DFT-r2SCAN predicts that WMoO6 (Amm2, no. 38) (under biaxial strain of +0.8% in the (001) plane) (remark: doubtful: it includes the strain energy of another functional's geometry) has an energy relative to the unstrained cell of 1.986 meV/atom.

SevenNet-l3i5+D3(BJ) (machine-learned potential) gives GeSiO4 (Cmmm, no. 65) (under biaxial strain of +3% in the (001) plane) an energy relative to the unstrained cell of 19.91 meV/atom and a mean in-plane stress, positive in tension of 11.53 GPa.

GFN1-xTB (tight binding) gives Ge3SiC (R3m, no. 160) (-2% strain applied along the [0001] axis) an energy relative to the unstrained cell of 3.654 meV/atom and a uniaxial stress, positive in tension of -3.028 GPa.

DFT-PBEsol gives SiO2 (I4/mmm, no. 139) (-3% strain applied along the [100] axis) an energy relative to the unstrained cell of 0.338 meV/atom and a uniaxial stress, positive in tension of -0.423 GPa.

PET-OMat-S (machine-learned potential) gives InLiO2 (I41/amd, no. 141) (under biaxial strain of +3.6% in the (100) plane) an energy relative to the unstrained cell of 10.84 meV/atom and a mean in-plane stress, positive in tension of 4.112 GPa.

SevenNet-0 (machine-learned potential) predicts that Co2LaAs2 (I4/mmm, no. 139) (under biaxial strain of +3% in the (001) plane) has an energy relative to the unstrained cell of 7.901 meV/atom and a mean in-plane stress, positive in tension of 2.850 GPa.

Tersoff (force field) predicts that 24R-SiC (R3m) (-1% biaxial strain in the (0001) plane) has an energy relative to the unstrained cell of 3.913 meV/atom and a mean in-plane stress, positive in tension of -6.161 GPa.

PET-OMat-S (machine-learned potential) gives ZrHf3O8 (P-4m2, no. 115) ((100)-plane biaxial strain: +1.5%, cell clamped out of plane) an energy relative to the unstrained cell of 5.539 meV/atom and a mean in-plane stress, positive in tension of 5.014 GPa.

PET-OMat-S (machine-learned potential) predicts that AlGaCo2 (P4/mmm, no. 123) (under uniaxial strain of +3% in the [110] direction, other dimensions fixed) has an energy relative to the unstrained cell of 9.436 meV/atom and a uniaxial stress, positive in tension of 8.230 GPa.

DFT-PBE gives SnMgN2 (P3m1, no. 156) ((11-20)-plane biaxial strain: +1.6%, cell clamped out of plane) an energy relative to the unstrained cell of 5.584 meV/atom and a mean in-plane stress, positive in tension of 3.925 GPa.

PET-MAD-S 1.6 (machine-learned potential) gives W4K3O12 (Im-3m, no. 229) (-2% strain applied along the [001] axis) an energy relative to the unstrained cell of 6.332 meV/atom and a uniaxial stress, positive in tension of -8.415 GPa.

PET-OMat-S (machine-learned potential) predicts that IrWO6 (P4/mmm, no. 123) (+2.4% strain applied along the [001] axis) has an energy relative to the unstrained cell of 12.46 meV/atom and a uniaxial stress, positive in tension of 11.35 GPa.

DFT-PBE predicts that HgCdSe2 (P3m1, no. 156) (+1.2% strain applied along the [1-100] axis) has an energy relative to the unstrained cell of 0.427 meV/atom and a uniaxial stress, positive in tension of 0.454 GPa.

PET-OMat-S (machine-learned potential) predicts that HfTi (Pmm2, no. 25) (+1% strain applied along the [100] axis) has an energy relative to the unstrained cell of 0.895 meV/atom and a uniaxial stress, positive in tension of 1.473 GPa.

SevenNet-l3i5 (machine-learned potential) gives TiHfCN (P4/mmm) (-2.4% biaxial strain in the (100) plane, other dimensions held) an energy relative to the unstrained cell of 29.14 meV/atom and a mean in-plane stress, positive in tension of -18.37 GPa.

DFT (LDA) predicts that a sheet of ZrS2 (+1.5% uniaxial strain along a shortest lattice vector) has an energy relative to the unstrained cell of 2.128 meV/atom and a uniaxial stress, positive in tension of 1.196 N/m.

SevenNet-l3i5 (machine-learned potential) predicts that LiBS2 (P3m1) (+1% uniaxial strain along [0001]) has an energy relative to the unstrained cell of 0.629 meV/atom and a uniaxial stress, positive in tension of 1.331 GPa.

DFT-PBEsol gives rock-salt AgCl (under biaxial strain of +2.4% in the (111) plane) an energy relative to the unstrained cell of 1.774 meV/atom and a mean in-plane stress, positive in tension of 0.616 GPa.

PET-OMat-S (machine-learned potential) predicts that a 2D form of PtSnZr2Se8 (uniaxial ε = +0.8% along the shortest lattice translation) has an energy relative to the unstrained cell of 0.326 meV/atom and a uniaxial stress, positive in tension of 0.327 N/m.

MS2 predicts that FeNbSb half-Heusler (applied [001]–[110] shear of +6.75%) has an energy relative to the unstrained cell of 18.55 meV/atom and a shear stress of 5.157 GPa.

PET-OMAD-S (machine-learned potential) gives VTiC2 (R-3m, no. 166) ((11-20)-plane biaxial strain: -3%, cell clamped out of plane) an energy relative to the unstrained cell of 36.12 meV/atom and a mean in-plane stress, positive in tension of -22.90 GPa.

PET-OMAD-S (machine-learned potential) gives rutile-type ZnF2 (under biaxial strain of +1.6% in the (001) plane) an energy relative to the unstrained cell of 2.303 meV/atom and a mean in-plane stress, positive in tension of 1.930 GPa.

CHGNet 0.3.0 (machine-learned potential) predicts that HfTi2VO8 (Pmmm) (-3% uniaxial strain along [001]) has an energy relative to the unstrained cell of 10.86 meV/atom and a uniaxial stress, positive in tension of -10.60 GPa.

EAM (force field) gives CoAgCuPd (P3m1) (+0.8% biaxial strain in the (0001) plane) an energy relative to the unstrained cell of 1.010 meV/atom and a mean in-plane stress, positive in tension of 1.264 GPa.

PET-OMat-S (machine-learned potential) gives MnAgRb2F6 (Fm-3m, no. 225) (-0.8% strain applied along the [111] axis) an energy relative to the unstrained cell of 0.135 meV/atom and a uniaxial stress, positive in tension of -0.331 GPa.

DFT-PBEsol predicts that zinc-blende InSb (F-43m, no. 216) ((001)-plane biaxial strain: +3%, cell clamped out of plane) has an energy relative to the unstrained cell of 15.07 meV/atom and a mean in-plane stress, positive in tension of 2.530 GPa.

PET-OMat-S+D3(BJ) (machine-learned potential) gives Al3Ga2InAs6 (Cm, no. 8) (under biaxial strain of -1% in the (001) plane) an energy relative to the unstrained cell of 2.121 meV/atom and a mean in-plane stress, positive in tension of -1.481 GPa.

DFT-PBEsol predicts that GaBP2 (P3m1) (-1.6% biaxial strain in the (0001) plane) has an energy relative to the unstrained cell of 6.788 meV/atom and a mean in-plane stress, positive in tension of -4.422 GPa.

r²SCAN+D3(BJ) gives ZrTiS3Se (P3m1) (+1.8% shear strain between [1-100] and [0001]) an energy relative to the unstrained cell of 0.274 meV/atom and a shear stress of 0.237 GPa.

PET-MAD-S 1.6 (machine-learned potential) gives AlGaAsSb (R3m, no. 160) (under biaxial strain of +3% in the (0001) plane) an energy relative to the unstrained cell of 18.27 meV/atom and a mean in-plane stress, positive in tension of 3.623 GPa.

GFN1-xTB (tight binding) predicts that Ti4CN3 (Cmmm, no. 65) (under biaxial strain of -1% in the (100) plane) has an energy relative to the unstrained cell of 2.158 meV/atom and a mean in-plane stress, positive in tension of -4.271 GPa.

SevenNet-0 (machine-learned potential) predicts that ScInSi2O7 (C2) (+3% shear strain between [010] and [001]) has an energy relative to the unstrained cell of 2.722 meV/atom and a shear stress of 2.392 GPa.